Calculated properties

Mg2Ga2Al3 [C2/m] was studied in r²SCAN+D3(BJ) (remark: doubtful: it includes the strain energy of another functional's geometry), where its formation energy from the elements equals -0.1 eV atom⁻¹. Within MACE-MPA-0 (machine-learned potential), BaPdInSn2 [I4mm] is found to have a formation energy from the elements of -0.6 eV atom⁻¹. Within HSE, Sr2Au [Pnnm] (remark: doubtful: it includes the strain energy of another functional's geometry) is found to have a formation energy from the elements of -0.5 eV atom⁻¹. Within HSE, In2Al3Sb5 [I-4m2] is found to have a formation energy from the elements of -0.3 eV atom⁻¹. An isolated sheet of Ga2S2Te [R-3m] (1 layer) was studied in LDA (remark: doubtful: it includes the strain energy of another functional's geometry), where its formation energy from the elements equals -0.4 eV atom⁻¹. Within OFR2, PdInPb [Ima2] is found to have a formation energy from the elements of -0.3 eV atom⁻¹. Nb3V3GeSi2 [P-62m] was studied in optPBE-vdW (remark: doubtful: it includes the strain energy of another functional's geometry), where its formation energy from the elements equals -0.5 eV atom⁻¹. YWN3 [Cmcm] was studied in GGA-PBEsol, where its formation energy from the elements equals -1.1 eV atom⁻¹. Within GGA-PBEsol, Co4Pd [R-3m] is found to have a formation energy from the elements of 0.1 eV atom⁻¹. SrPdTe [P-6m2] was studied in r²SCAN+SOC (remark: doubtful: it includes the strain energy of another functional's geometry), where its formation energy from the elements equals -1.3 eV atom⁻¹. Rb2LiCrI6 [P-3m1] was studied in HSE, where its formation energy from the elements equals -1.3 eV atom⁻¹. Bi6TeO12 [R-3] was studied in r²SCAN, where its formation energy from the elements equals -1.3 eV atom⁻¹. ZnCd5SnO8 [Immm] was studied in HSE, where its formation energy from the elements equals -1.2 eV atom⁻¹. Within HSE06+D3(BJ), Mo4ReS9Te [Cm] is found to have a formation energy from the elements of -0.9 eV atom⁻¹. Cs2Fe4Sb3P [Amm2] was studied in PET-OMat-S (machine-learned potential), where its formation energy from the elements equals -0.1 eV atom⁻¹. NbCuTe2 [P21/m] was studied in HSE (remark: doubtful: it includes the strain energy of another functional's geometry), where its formation energy from the elements equals -0.5 eV atom⁻¹.